Computed values

Task: estimate the rev-vdW-DF2 result for Ga4Se3Te3 (space group C2/m) (on the lattice of Sb4Se3Te3).
Answer: near-Fermi-level density of states (DOS, window half-width ≈ 0.2 eV) 0.470 states/eV per atom

Task: estimate the r2SCAN result for alpha-WB (space group I4₁/amd).
Answer: near-Fermi-level density of states (DOS, window half-width ≈ 0.2 eV) 0.280 states/eV per atom

Q: What does GFN1-xTB (tight binding) give for BP (space group P63/mmc) (remark: doubtful: it relaxed to a cell whose proportions differ from the given one's by over 8%)?
A: The near-Fermi-level density of states (DOS, window half-width ≈ 0.2 eV) is 0.459 states/eV per atom, the ⟨vF⟩ is 8.669 10⁵ m/s and the relative energy vs. the sphalerite-type polymorph is 1081 meV per atom.

Task: estimate the PBEsol result for a sheet of Hf₂ZrTaSe₈ (-0.5% uniaxial strain in its plane, at right angles to a shortest lattice vector).
Answer: near-Fermi-level density of states (DOS, window half-width ≈ 0.2 eV) 0.309 states/eV per atom, ΔE vs. the undeformed cell 0.205 meV per atom and 2D uniaxial stress σ (positive in tension) -0.354 N/m

Task: estimate the MS2 result for Mo₂NbW₂C₅ (space group R-3m) (at 10 GPa).
Answer: near-Fermi-level density of states (DOS, window half-width ≈ 0.2 eV) 0.506 states/eV per atom

Q: What does LAK give for WCu (space group P4/mmm)?
A: The near-Fermi-level density of states (DOS, window half-width ≈ 0.2 eV) is 0.801 states/eV per atom and the ⟨vF⟩ is 4.620 10⁵ m/s.

Q: What does rSCAN give for alpha-Ti?
A: The near-Fermi-level density of states (DOS, window half-width ≈ 0.2 eV) is 0.903 states/eV per atom and the ⟨vF⟩ is 3.161 10⁵ m/s.

Q: What does LDA give for Co₂MoVSb₄ (space group P-6m2)?
A: The near-Fermi-level density of states (DOS, window half-width ≈ 0.2 eV) is 0.677 states/eV per atom.

Task: estimate the LDA result for MoReTe₄ (space group P-6m2).
Answer: near-Fermi-level density of states (DOS, window half-width ≈ 0.2 eV) 0.671 states/eV per atom and highest spin moment of any atom 0.035 μB

Task: estimate the LDA result for WHfS3Se (space group P3m1).
Answer: near-Fermi-level density of states (DOS, window half-width ≈ 0.2 eV) 0.262 states/eV per atom

When TiN (Fm-3m) is measured, the shear modulus is 173 GPa (Brillouin scattering), the Young's modulus is 350 GPa, the C11 is 625 GPa (cubic) and the C12 is 165 GPa (cubic).
Task: estimate the PBEsol result for rock-salt TiN (space group Fm-3m).
Answer: near-Fermi-level density of states (DOS, window half-width ≈ 0.2 eV) 0.404 states/eV per atom, ⟨vF⟩ 7.266 10⁵ m/s, modulus of rigidity (Hill average) 204.3 GPa, modulus of elasticity (Hill average) 499.9 GPa, c11 649.1 GPa and c12 126.9 GPa

Task: estimate the PBEsol result for VFe₃N (space group P4/mmm) (-1.5% biaxial strain in the (110) plane) (remark: doubtful).
Answer: near-Fermi-level density of states (DOS, window half-width ≈ 0.2 eV) 0.943 states/eV per atom, electron spin polarization in an energy window around EF -6.33 %, highest spin moment of any atom 2.194 μB, ΔE vs. the undeformed cell 7.679 meV per atom and average in-plane normal stress (+ tensile, − compressive) -8.174 GPa